Simulation summary

Within DFT (r2SCAN), PbB2F8 in C2/m is found to have a mh* along b of 1.9 m_e, an effective hole mass along a direction tilted 13° from the normal to the a–b plane of 12 m_e and a hole effective mass at 13 degrees from the crystallographic a direction of 16 m_e. Li4PbFeO6 in C2 was studied in r²SCAN+U, where its hole eff. mass (10° from [101]) equals 2.8 m_e, its mh* along b equals 3.2 m_e and its hole eff. mass (9° from [10−1]) equals 14 m_e. KNa2Ag3Cl6 in C2/m was studied in r²SCAN+rVV10, where its mh* along b equals 1.0 m_e and its hole mass parallel to the c-axis equals 3.4 m_e. ThSe2 (thorium selenide) in Pnma was studied in r²SCAN+rVV10, where its hole mass parallel to the c-axis equals 0.38 m_e, its mh* along b equals 0.57 m_e and its hole effective mass along the a axis equals 0.93 m_e.